Calculated properties

Task: estimate the r²SCAN result for IrRh₄Cr₃ [I4/mmm].
Answer: 3d-projected local density of states at the Fermi level per eV per chromium atom 0.75, 4d-projected local density of states at the Fermi level per eV per rhodium atom 0.58 and 5d-projected local density of states at the Fermi level per eV per iridium atom 0.71